First-principles data

Within DSH, alpha-molybdenum trioxide in Pnma is found to have a calculated bandgap of 4.10 eV. In experiments on MoO3 (Pnma), the optical gap is 3.1 eV (α, orthorhombic, powder, 298 K, approximate, UV-Vis diffuse reflectance).
aluminum arsenide (+0.75% biaxial strain in the (110) plane) was studied in HSE06, where its calculated bandgap equals 2.04 eV. Experimentally, unstrained AlAs (F-43m) has a band gap of 2.2 eV (298 K).
Within PBEsol, tetragonal Sr2Rh2GeSi in P4mm is found to have a lowest Γ-point phonon frequency excluding acoustic modes (imaginary reported as negative) of 96.29 1/cm, a ρab (phonon-limited, 300 K) of 32.14 μΩ cm, a c-axis ρe-ph at room temperature of 20.06 μΩ cm, an electron-phonon coupling constant λ of 0.278 and an electronic mean free path at room temperature of 8.139 nm.
Within r2SCAN, monoclinic Y5B in C2/m (remark: doubtful: this method may have relaxed the cell to another structure than the given one) is found to have an electronic DOS in a window of about ±0.4 eV centered on the Fermi energy of 1.441 states/eV per atom and a Γ-point frequency of the computational cell's topmost phonon branch of 459.1 1/cm.